{"compound": "interstitial C near the interface of SiO2 on the polar faces of 4H-SiC", "system": "0.5 Å into the 4H-SiC from interface 1, the Si face, (0001), of 4H-SiC against SiO2, bonded to 2 C + 1 Si at charge +2, bonded to 1 C + 3 Si at charge -2", "method": "DFT (r2SCAN)", "remark": "one site in one model; a lower state of another sort isn't counted; the same calculation in HSE06 missed its lab check", "transition level above valence band of 4H-SiC (0/-1) [eV]": 2.02}
{"compound": "polar orthorhombic Hf0.5Zr0.5O2 (space group 29) with cation-site In at 12.5% and compensating O vacancies on 3.12% of the O sublattice", "system": "stress-free, one quasi-random Hf14Zr14In4O62 cell", "method": "hybrid DFT (HSE06)", "remark": "not checked against measurements", "mean optical permittivity": 4.45}
{"compound": "gas-phase abstraction pathway from GeCl2 + SiH3 to GeCl + SiH3Cl", "method": "CCSD(T)//ωB97X-D3(BJ)", "reaction enthalpy at 298 K [kJ/mol]": -51.1}
{"compound": "second transition state for Si–O bond cleavage by aqueous F⁻ in the SiO2 cluster model Si(OH)3-OSi(OH)3", "system": "no further explicit waters, etchant at 1 mol/L, associative path; at this point: Si-O breaks", "method": "B3LYP-D4/C-PCM", "Si-O distance (bond to the leaving group) [Å]": 2.435, "magnitude of the imaginary frequency [cm-1]": 112}
{"compound": "a-SiO2/(-201) β-Ga2O3 heterostructure", "system": "O atom (bonded to 1 Si at 1.66 Å and 3 Ga at 2.21 to 2.27 Å; 1.0 Å into the β-Ga2O3 from the interface) in a stack", "method": "PBEsol ΔSCF on HSE06 geometries", "remark": "atoms' shifts narrowly missed their lab check; one small model of the interface", "core-level O 1s binding-energy shift (relative to the mean line inside the β-Ga2O3) [eV]": 0.42, "initial-state part of the O 1s shift (relative to the mean line inside the β-Ga2O3) [eV]": 0.21, "final-state (screening) part of the O 1s shift (relative to the mean line inside the β-Ga2O3) [eV]": 0.21}
{"compound": "an isolated pair of neutral Cl and W atoms", "system": "lowest electronic state found, relative to the separate atoms", "method": "scalar-relativistic PBE0", "remark": "not checked against measurements", "interaction energy (0.3 Å apart) [eV]": 7334.7, "interaction energy (0.35 Å apart) [eV]": 4901.5, "interaction energy (0.4 Å apart) [eV]": 3390.5, "interaction energy (0.45 Å apart) [eV]": 2386.7, "interaction energy (0.5 Å apart) [eV]": 1710.4, "interaction energy (0.6 Å apart) [eV]": 938.7}
{"compound": "the reaction cyclo[CH2CH2CH2CHCH]* → cyclo[CH2CH2CHCHCH]* + H* on Al-terminated Al3Ti(110)", "method": "harmonic transition-state theory on RPBE//rev-vdW-DF2", "log10 of the reaction probability per collision from the gas (300 °C)": -16.0}
{"compound": "zirconium adatom on a free-standing trigonal-prismatic (2H) WS2 monolayer", "method": "dielectric-dependent range-separated hybrid r2SCAN", "remark": "a charge is only barely stable", "most stable charge with Fermi level in mid gap [e]": 1, "highest stable charge [e]": 2, "lowest stable charge [e]": -1}
{"compound": "free-standing porous h-BN monolayer (one six-atom ring missing, 6 edge atoms capped with one H each) interacting with a single CO molecule", "method": "RPBE-D3(0) on r2SCAN+rVV10 geometries", "remark": "r2SCAN+rVV10 missed its lab check on the few such cases measured; partly strain, at r2SCAN+rVV10's lattice constant", "energy relative to the free gas (at the transition state for passing through) [eV]": 1.07, "barrier to pass through the sheet from its deepest physisorption well [eV]": 1.21}
{"compound": "N3 Ta4", "space_group": "I4/mmm", "system": "Cu–vacancy pair moving on the Ta sublattice, an ordered alloy, rich limits set by the pure elements or spontaneous vacancies, ignoring other compounds", "method": "PBEsol on r2SCAN geometries", "remark": "the same calculation in r2SCAN missed its lab check; diffusion in real samples may be far faster", "activation energy of diffusion with equilibrium vacancies (Ta-rich) [eV]": 4.83, "activation energy of diffusion with equilibrium vacancies (N-rich) [eV]": 3.83}
{"compound": "amorphous multicomponent oxide with In, Ga and Zn cations in a mole ratio of 2:1:2", "system": "In atom (bonded to 6 O at 2.01 to 2.48 Å), defect-free, quenched sample 4", "method": "DFT (r2SCAN)", "remark": "such values missed their lab check, which had only other elements; a learned potential made the glass", "quadrupole coupling C_Q of ¹¹⁵In [MHz]": -370, "field-gradient asymmetry η": 0.44}
{"compound": "paired Gd_Hf and V_O at the 180° DW on (010) in o-Hf0.5Zr0.5O2 (Pca2_1)", "system": "with the tetragonal pattern reversed and the polar layers in register, which is locally Pbca, cations ordered in planes that alternate along c, charge +1, defect at (0, 0, 0) and (0.25, -0.25, 0.25) of the non-polar parent's cell, 3-fold O site, one defect per 53 Å² of wall, wall moving with oxygen crossing the cation plane", "method": "r2SCAN on r2SCAN+rVV10 geometries", "remark": "not checked against measurements", "barrier for the same area of wall without the defect [eV]": 0.774}